Simulation summary

crystal, case, theory, remark, bond length O-Ga [Å], bond length O-Zn [Å], bond length O-Ga (to the adsorbate) [Å]
amorphous InGaZnO4 with 6.9 OH groups/nm², "surface O atom (bonded to Ga and Zn, and to Ga of the adsorbate; 0.6 Å below the adsorbate-free surface's top heavy atom) beside reacted GaMe3 (split into C2H6Ga (on O) and CH3 (on Ga)), coverage 0.86 per nm²", r²SCAN+rVV10, "one small patch, and a learned potential made the glass; the surface is metastable, as it has a lower form; other products may be lower", 1.85, 1.92, 1.90